DFT results

1. CuRhCl4 (copper rhodium chloride) (Imma): r2SCAN meta-GGA theoretical density 3.96 g/cm³, E_coh 3.15 eV per atom, electronic DOS g(EF) 0.71 per eV per atom
2. AcRhTe (actinium rhodium telluride) (P2_13): r2SCAN+rVV10 atomic volume 27.1 A^3/atom